First-principles data

amorphous La2O3-Nb2O5 (molar ratio 52:48) by r2SCAN+rVV10 (remark: a learned potential made the glass) → Born effective charge averaged over La atoms 4.35 e, Born effective charge averaged over Nb atoms 5.49 e, Born effective charge averaged over O atoms -2.47 e
amorphous Al48Hf33Ti19 oxide by r2SCAN+rVV10 (remark: a learned potential made the glass; this method failed its lab check; its conductivities tend to be low) → Allen–Feldman thermal conductivity κAF at T = 100 K 0.387 W/mK, Allen–Feldman thermal conductivity κAF at T = 150 K 0.590 W/mK, Allen–Feldman thermal conductivity κAF at T = 200 K 0.751 W/mK, Allen–Feldman thermal conductivity κAF at T = 250 K 0.872 W/mK, Allen–Feldman thermal conductivity κAF at T = 400 K 1.08 W/mK, Allen–Feldman thermal conductivity κAF at T = 500 K 1.15 W/mK